First-principles data

We ran r²SCAN on BaSrPb6 (Fm-3m) and found that its lattice constant a is 10.11 Å, its mass per unit volume is 9.426 g/cm³ and its average distance from each atom to its closest neighbor is 3.576 Å.